HSE06 predicts that Al2AsN (space group Cm) has an electron effective mass m* of 0.22 mₑ.

r2SCAN gives Cs2RbTaS2Se2 (space group Fmm2) an electron effective mass m* of 0.93 mₑ.

LDA predicts that Ca2MgMoO6 (space group Fm-3m) (remark: doubtful) has an electron effective mass m* of 0.95 mₑ.

vdW-DF3-opt2 predicts that a two-dimensional crystal of WMoS2Se2 (space group Pmc21) (2L) (remark: doubtful) has an electron effective mass m* of 0.65 mₑ.

PBEsol gives FrCsKNbO4 (space group I-4) an electron effective mass m* of 0.47 mₑ.

r2SCAN gives ordered In0.2Al0.8P (space group I-4) (remark: doubtful) an electron effective mass m* of 0.33 mₑ.

PBEsol gives BaGaTaO5 (space group C2/c) an electron effective mass m* of 0.63 mₑ.

HSEsol predicts that BSe (space group P-3m1) has an electron effective mass m* of 0.34 mₑ.

r2SCAN gives CsKHgTe (space group P4222) an electron effective mass m* of 0.51 mₑ.

PBEsol gives Hf2TiSiC4 (space group P3m1) an electron effective mass m* of 0.48 mₑ.

vdW-DF2 gives KSnFBr2 (space group P21/m) an electron effective mass m* of 0.55 mₑ.

mTASK gives BeCd4Se2S3 (space group C2) an electron effective mass m* of 0.22 mₑ.

rVV10 predicts that At2Br (space group C2) has an electron effective mass m* of 0.50 mₑ.

r2SCAN gives CuHg2AlS4 (space group I-4) an electron effective mass m* of 0.11 mₑ.

PBEsol predicts that Ca6Si2SO (space group C2/m) has an electron effective mass m* of 0.22 mₑ.

SG4 gives ordered W0.5Mo0.5O3 (space group Pm) (remark: doubtful) an electron effective mass m* of 0.78 mₑ.